formula; symmetry; case; theory; cell volume per atom [Å^3/atom]
Sn₄S₃Te; Cmmm, orthorhombic; pressure: 4 GPa; PET-OMat-S (machine-learned potential); 25.2
CdZn₇O₈; P3m1, trigonal; +2% (112̄0) biaxial strain; r2SCAN meta-GGA; 12.6